With phonons alone in PBEsol, at 300 K, we obtain for Sc3N2 (#164) an electron mean free path λ (300 K) of 12.4 nm.

Calculations on Ni3GaTe2 (#194) with phonons alone in PBEsol, at 300 K yield an electron mean free path λ (300 K) of 6.7 nm.

Calculations on Sc2SiBSe (P-6m2) with phonons alone in PBEsol, at 300 K yield an electron mean free path λ (300 K) of 9.6 nm.

Calculations on Y4ZrRuRhN (C2) with phonons alone in PBEsol, at 300 K yield an electron mean free path λ (300 K) of 1.9 nm.

Calculations on Ti2SiN (#194) with phonons alone in PBEsol, at 300 K yield an electron mean free path λ (300 K) of 11.5 nm.

Calculations on Y3RhO (#62) with phonons alone in PBEsol, at 300 K yield an electron mean free path λ (300 K) of 2.0 nm.

Calculations on Dy6Ga3Sn7 (#174) with phonons alone in PBEsol, at 300 K yield an electron mean free path λ (300 K) of 10.8 nm.

Calculations on As3Te4 (R-3m) with phonons alone in PBEsol, at 300 K yield an electron mean free path λ (300 K) of 4.0 nm.

Calculations on Nb5Ni2B5 (Cmcm) with phonons alone in PBEsol, at 300 K yield an electron mean free path λ (300 K) of 7.3 nm.

Calculations on SmPd5Ag2 (#139) with phonons alone in PBEsol, at 300 K yield an electron mean free path λ (300 K) of 24.0 nm.

With phonons alone in r2SCAN, at 300 K, we obtain for Os2Al3 (#139) an electron mean free path λ (300 K) of 12.6 nm.

With phonons alone in r2SCAN, at 300 K, we obtain for Ta2V3Ge (#194) an electron mean free path λ (300 K) of 1.4 nm.

Calculations on Ti3BeB5 (#189) with phonons alone in PBEsol, at 300 K yield an electron mean free path λ (300 K) of 20.2 nm.

Calculations on MgAgSb (#216) with phonons alone in r2SCAN, at 300 K yield an electron mean free path λ (300 K) of 17.2 nm.

Calculations on cubic Zr2C (Fd-3m) with phonons alone in PBEsol, at 300 K yield an electron mean free path λ (300 K) of 16.3 nm.

Calculations on Ti6Si2C (P-62m) with phonons alone in PBEsol, at 300 K yield an electron mean free path λ (300 K) of 10.8 nm.